## lithium peroxide(010) surface [No. 62], film thickness 9.8 Å
HSE06 results
mean nearest-neighbour (NN) spacing: 1.707 Å
film thickness t from the outermost nuclear positions: 9.200 Å
shortest interatomic distance d_min: 1.477 Å

## 4Hb-tantalum disulfide, substitutional antimony on the tantalum site (site 1 of 2), 1/12 substitution
rVV10 results
mean density of states in a window of roughly ±0.4 eV centred on EF: 0.536 states/eV per atom

## BaYPt2P2 [No. 164]
r2SCAN results
calculated bandgap energy: 0.00 eV

## AgZnGaSe3(010) surface [No. 8], film thickness 6.0 Å
r2SCAN results
E_vac − E_CBM: 3.95 eV

## aluminum selenide [No. 156], 2D sheet, layer count 2
r2SCAN+rVV10 results
cleavage energy: 0.46 J/m2

## Hf2Zr2NbN5(110) surface [No. 107], film thickness 9.0 Å
HSE03 results
work function Φ: 2.14 eV

## Ti2VSi2(100) surface [No. 127], film thickness 12.9 Å
r2SCAN results
mean density of states in a window of roughly ±0.2 eV centred on EF: 0.578 states/eV per atom
spin polarisation of the electronic states near the Fermi level: -18.12 %
largest local spin magnetic moment μ_spin: 1.945 μB

## cubic perovskite potassium copper fluoride, neutral vacancy on the copper sublattice, 40-atom simulation cell
HISS results
mean density of states in a window of roughly ±0.4 eV centred on EF: 0.172 states/eV per atom

## CaV2O5 [P21/m], Se substituting for O (next to 3 V), 1 in 20
HSE06 results
calculated largest gap near EF: 3.160 eV
calculated HOMO-LUMO gap: 3.160 eV
total spin moment per cell: 0.000 μB
largest local spin magnetic moment μ_spin: 0.779 μB

## BaPdIn [P-62m], (10-10) surface, 6.7 Å film
HISS results
remark: doubtful: it includes the strain energy of another functional's geometry
E_surf: 0.57 J/m2

## PtAu3(11-20) surface [No. 187], film thickness 7.0 Å
HSE06 results
calculated bandgap energy: 0.00 eV

## Sc5Sb2As2S [No. 44]
PBEsol results
formation enthalpy: -1.31 eV per atom